First-principles data

RPBE on r2SCAN geometries run on Sb2Te3, Sb primary knock-on atom (PKA), tetradymite-type (R-3m), 6-fold Te coordination of the PKA, 140 atoms, 0 K, r2SCAN+rVV10 lattice constants, PKA direction [-0.84 1 -0.16 -0.28] in four-index hexagonal notation, 14° from the nearest PKA→neighbour bond vector, passing 0.8 Å from the Te atom 3.1 Å along its path, one run with E_PKA = 10.9 eV (remark: not checked against measurements) finished: potential energy over the perfect crystal's (at the trajectory's highest frame) = 6.65 eV
r2SCAN+rVV10 run on clean diamond(001)-2×1, neutral Ge atom on C's site, 1.01 nm² cell (remark: includes a rearrangement of the surface) finished: mean length of the Ge atom's bonds to the host (in the top atomic layer) = 2.07 Å